First-principles data

formula, space group, system, theory, calculated band gap [eV]
ordered Ca2Mg0.5Cd0.5PAs, Cm, +1% biaxial strain in the (001) plane, DFT-HSE06, 2.0